Calculations on an S vacancy near the interface of amorphous HfO2 on monolayer MoS2 (1.5 Å into the monolayer MoS2 from interface 2, at a site bonded to 3 Mo) with HSE06+D3(BJ) (remark: one site in one model; a broken-symmetry spin state; this method missed its lab check) yield a trap level Et(0/-1) measured from EV of the MoS₂ monolayer of 1.45 eV, a transition level below conduction band of monolayer MoS2 (0/-1) of 0.67 eV, a thermodynamic transition level ε(0/-1) relative to the valence band maximum of amorphous HfO₂ of 2.36 eV, an E_CBM(a-HfO₂) − ε(0/-1) of 3.19 eV, a trap level Et(-1/-2) measured from EV of the MoS₂ monolayer of 1.99 eV and a transition level below conduction band of monolayer MoS2 (-1/-2) of 0.13 eV.